Calculated properties

Compound, Symmetry, Case, Functional, Remark, Result
MoO2(CH3)Cl* fragmentation step giving MoO2Cl* + CH3* on an Mo(321) slab, -, -, rev-vdW-DF2, this method puts whole depositions too far uphill, reaction energy with each species adsorbed separately -0.64 eV
amorphous InGaZnO4 of low density (4.75 g/cm³), -, "O atom (bonded to 1 In and 2 Ga at 1.79 to 2.08 Å), defect-free, quenched sample 4", r2SCAN with semicore states, such values missed their lab check; a learned potential made the glass, ¹⁷O quadrupolar coupling constant C_Q 5.56 MHz
CHC(O)O adsorbed on the Rh(111) surface, -, -, rev-vdW-DF2, this method missed its lab check, "ΔE_f (vs. CH4(g), H2O(g), H2(g)) 3.09 eV"
missing oxygen atom in amorphous In-Zn oxide with an In-to-Zn atomic ratio of 5:1, -, mean over samples, HSE06 (relaxed in HSE06), "a learned potential made the glass; not checked against measurements; the RPA puts such levels lower in energy; some of its traps are shallow in r2SCAN, and may ionise in a larger cell", "defect level +2/0 below E_C (positive = below the CBM), with each charge state at its minimum-energy site -0.59 eV"
interstitial Ru in amorphous GeSe2, -, "charge +2, mean over cells' lowest sites", r2SCAN, a learned potential made the glass; the guest binds to a flaw of the glass in some cells, Q_B(Ru) 0.38 e; total magnetization 0 μB
Si dangling bond (backed by two N and one O) with added H near the interface of Si4O5N2 on Si(001), -, 1.9 Å into the amorphous Si4O5N2 from interface 1, HISS, one site in one model; a lower structure may be missing; not checked against measurements, "E_b(H) at constant q = 0 (vs. free H atom, E_b > 0 means bound) 4.17 eV; binding energy referenced to a single H atom in vacuum (p-type limit with E_F at the Si VBM, positive for exothermic binding) 2.88 eV; BE relative to gas-phase atomic H (E_F = (E_C + E_V)/2 of Si, positive = favorable binding) 3.59 eV; H binding energy with respect to the isolated atom, Fermi energy at the conduction-band edge of Si (positive if binding is favourable) 4.17 eV"
monoclinic ZrO2, P21/c, "In on Zr's site, net spin 1 μB at charge 0 and 0 μB at charge -1", HSE06, "the same atoms are lower as another defect; from an extrapolated curve; such barriers missed their lab check, and real ones can be far lower", Marcus barrier height for electron trapping at the defect with charge 0 2.08 eV
a vacancy of Se beside a vacancy of Se in the same plane in free-standing monolayer 1T-SnSe2, -, -, r2SCAN+rVV10, depends on the cell's size; such values missed their lab check, (0/1+) charge transition level above the VBM 0.74 eV; (0/1+) charge transition level below the CBM 0.36 eV; ε(+1/0) vs. vacuum -5.59 eV
pair of neutral Rh and Cs atoms in vacuum, -, "lowest electronic state found, head-on collision, by centre-of-mass energy", scalar-relativistic LDA, not checked against measurements, apsis of the collision at 1000 eV 0.719 Å; apsis of the collision at 3000 eV 0.520 Å
alpha-quartz SiO2, "P3_221, No. 154", "P_Si–Zr_Si, charge +1, atom: P with 4 O at 1.51 to 1.54 Å, part of the defect", HSE06 ΔSCF on r2SCAN geometries, "such values missed their lab check, which had only other elements", ΔE_B(P 2p) relative to P_Si (q = +1) -0.47 eV
gas-phase ion-pair formation e⁻ + WO2Me → W(O)Me⁺ + O⁻ + e⁻, -, -, PBE0-D3(BJ)//ωB97X-D3(BJ), not checked against measurements, thermochemical threshold at 0 K 13.42 eV
"h-BN-like GaN with 8.33% Sc substitution on the cation sublattice, layers constrained to be planar", -, "clamped to the wurtzite phase's (0001) plane at -2% biaxial strain, one quasi-random Ga44Sc4N48 cell", HSE06 on r2SCAN+rVV10 geometries, this method missed its lab check, calculated band gap (counting any defect levels) 3.36 eV
Ni-substituted polar orthorhombic ZrO2 with Ni on 9.38% of cation sites and 4.69% of the O sites vacant to compensate it, -, "stress-free, one quasi-random Zr29Ni3O61 cell, uniform polarization reversal through the tetragonal structure", HSE06 on r2SCAN+rVV10 geometries, not checked against measurements; probably an upper bound, ΔE_sw (switching barrier) 20.7 meV per formula unit
Si(100)-(2×1) with the dangling bond of every dimer atom saturated by one H, -, "adsorbed product of the step Si-H* + Si(nPr)Cl3 → Si-Si(nPr)Cl2* + HCl, coverage 0.85 per nm²", r2SCAN on r2SCAN+rVV10 geometries, the product may have lower forms, adsorbate-induced VL shift vs. the surface before adsorption 0.08 eV
4H-SiC, -, "migration of the N interstitial, path: the lowest for long-range travel within one plane, charge -1", PBEsol, a rival form or path lies close; not checked against measurements, "lowest principal value of the elastic dipole difference, saddle point minus orientation-averaged ground state (positive = expansive) -10.5 eV; middle eigenvalue of ΔP = P_saddle − ⟨P_ground state⟩, with ⟨ ⟩ the average over orientations (positive for lattice expansion) 3.2 eV; ΔP_max, largest principal elastic dipole of the transition state after subtracting the orientation-averaged ground-state dipole (positive for dilatation of the crystal) 12.5 eV"
MgO, -, "Au_Mg defect, charge -1, no free-carrier scattering, 1e20 defects/cm³", r2SCAN + T-matrix and Boltzmann transport, this method missed its lab check on dopants that give free carriers; the defect's scattering is probably a little low, mean phonon relaxation rate due to defect scattering at 2 THz 170 ns⁻¹; mean phonon relaxation rate due to defect scattering at 3 THz 14 ns⁻¹; mean phonon relaxation rate due to defect scattering at 4 THz 21 ns⁻¹; mean phonon relaxation rate due to defect scattering at 6 THz 55 ns⁻¹; mean phonon relaxation rate due to defect scattering at 8 THz 130 ns⁻¹; mean phonon relaxation rate due to defect scattering at 12 THz 190 ns⁻¹
bimolecular gas-phase insertion step SiF2 + SiHCl3 → SiHCl2SiClF2, -, -, transition-state theory with Eckart tunneling on CCSD(T)//ωB97X-D3(BJ), the same calculation in ωB97M-V missed its lab check on rates; may be far slower at low pressure, log10(k_∞/cm³ molecule⁻¹ s⁻¹) at 100 °C -25.2; log10(k_∞/cm³ molecule⁻¹ s⁻¹) at 200 °C -23.0; log10(k_∞/cm³ molecule⁻¹ s⁻¹) at 300 °C -21.5; log10(k_∞/cm³ molecule⁻¹ s⁻¹) at 400 °C -20.4
tetragonal (P42/nmc) ZrO2 co-doped with 3.12 at.% Zn and 3.12 at.% Mo (cation basis), -, "stress-free, one quasi-random Zr30ZnMoO64 cell", r2SCAN+rVV10, not checked against measurements, short lattice constant of the pseudocubic cell 5.081 Å; intermediate pseudocubic lattice parameter 5.081 Å; longest edge of the pseudocubic cell 5.203 Å
monoclinic HfO2 of space group P21/c doped with Al at a 12.5% cation-site fraction and F at a 6.25% anion-site fraction, -, "stress-free, one quasi-random Hf28Al4O60F4 cell", r2SCAN+rVV10, -, ECN of F 2.1; mean bond length around F 2.083 Å
the reaction CH3* → CH2* + H* on Al/Ni-terminated NiAl(110), -, -, rev-vdW-DF2, -, "C–H distance in the transition state, breaking bond 1.88 Å; magnitude of the TS imaginary frequency with the slab atoms held fixed 677 1/cm; Bader charge on the adsorbate in the transition state (net) -0.82 e; zero-point energy correction to the forward activation energy -0.15 eV"
wurtzite GaN, P63mc, "Sc on Ga's site next to a vacancy of Ga, net spin 2 μB at charge +1 and 3 μB at charge 0", DD-r2SCAN, may be a broken-symmetry spin state; the spin is unsure; the pair isn't bound at some charges, (0/1+) charge transition level above the VBM 0.87 eV; (0/1+) charge transition level below the CBM 2.82 eV
(0001) LaF3, -, "reaction La* + 3 F* + 2 HBr(g) → La vacancy + LaFBr2(g) + 2 HF(g) at a top La atom (originally bonded to 9 F), 1.33 nm² cell", ωB97M-V//r2SCAN+rVV10, r2SCAN+rVV10 missed its lab check on which materials etch, overall reaction energy per atom removed 6.41 eV
Bi on W's site in amorphous W2N, -, mean over sites, PBEsol on r2SCAN geometries, not checked against measurements; a learned potential made the glass, substitutional energy with respect to bulk bismuth and bulk tungsten 2.37 eV
SF6 on hydroxylated anatase TiO2(001) with 4.7 terminal OH per nm², -, "coverage 0.78 per nm², intact", HSE06-D3//r2SCAN+rVV10, not checked against measurements; the real surface's reconstruction is left out, adsorption energy E_ads (negative = exothermic) -0.31 eV